DFT results

1. Li2GeTeO6 (R3): a calculation of effective masses (r2SCAN on HSE06's structure, without spin-orbit coupling) hole effective mass in the lightest direction 4.39 m_e, maximum eigenvalue of the hole effective-mass tensor 8.08 m_e, energy separation to the next band at the valence band maximum 0.16 eV, minimum interband spacing to the next-higher band over near-edge electron states 3.09 eV, smallest energy separation to the next band among states near the valence band maximum 0.02 eV, absolute CBM offset between spin channels 0.00 eV
2. Pb2InNbO6 (Imm2): a calculation of effective masses (r2SCAN on HSE06's structure, without spin-orbit coupling) hole effective mass in the lightest direction 0.48 m_e, maximum eigenvalue of the hole effective-mass tensor 1.45 m_e, energy separation to the next band at the valence band maximum 0.41 eV, minimum interband spacing to the next-higher band over near-edge electron states 0.60 eV, smallest energy separation to the next band among states near the valence band maximum 0.28 eV